HSE06 run on Li4ScTaN4 (P2/m) finished: theoretical band gap = 2.13 eV
r2SCAN run on BiCdO2I (Cmcm) finished: electronic permittivity = 5.87
HSE06 run on Na2PtTe2 (Immm) finished: theoretical band gap = 1.10 eV
r2SCAN run on CaN2 (C2/c) finished: magnetic moment = 0.00 μB/atom